Calculated properties

Crystal; System; Method; Remark; Result
a-SiO₂, surface OH number density = 4.1 per nm²; etch step (*O)3Si(OH) + SF4(g) → (*O)3SiF + SF3(OH)(g) (SF4 replacing OH), one Si at the site coordinated before the step to O at 1.59, 1.61, 1.64 and 1.65 Å, 1.45 nm² simulation cell; RPBE//r2SCAN+rVV10; "r2SCAN+rVV10 missed its lab check on barriers; one patch of a glass that a learned potential made; one site of one small amorphous model; the surface is metastable, as it has a lower form"; "forward activation barrier starting from the adsorbed reactant 1.50 eV; ΔETS (relative to the separated reactants) 1.46 eV; reverse barrier height referenced to the adsorbed products 1.45 eV"
clean InP(001)-2×4 with mixed dimers; "reaction H2S(g) → SH* + H* (dissociative adsorption; SH goes to the In atom and H to the P atom) at the two atoms of one dimer (bare In and bare P), 2.77 nm² cell"; r2SCAN+rVV10; this method missed its lab check on barriers; "surface reaction barrier from the adsorbed reactant, E_act 0.27 eV; energy of the transition state above the separated reactants -0.25 eV; activation energy of the reverse reaction 0.91 eV"
amorphous TiO2 with 4.1 OH per nm²; reaction O-H* + Mo(NtBu)2(NMe2)2 → O-Mo(NtBu)2(NMe2)* + HNMe2 (Mo(NtBu)2(NMe2)2 = bis(tert-butylimido)bis(dimethylamido)molybdenum), 1.46 nm² cell; r2SCAN+rVV10; "this method missed its lab check on barriers; a lower path may exist; one patch of a glass that a learned potential made"; "ETS − EIS, with the adsorbed state as initial state (IS) 0.32 eV; saddle-point energy relative to the isolated reactants -1.54 eV"
Ge(110) with a single hydrogen atom chemisorbed on each first-layer germanium atom; etch step (*Ge)(*GeH)2GeF + HCl(g) → (*Ge)(*GeH)GeClF + *GeH2 (HCl breaking the Ge-Ge chain bond), cell area 1.36 nm²; HSE06-D3(BJ)//r2SCAN+rVV10; r2SCAN+rVV10 missed its lab check on barriers; "E(TS) − E(adsorbed reactants) 2.09 eV; ΔETS vs. isolated reactants 1.75 eV; reverse barrier height 1.40 eV"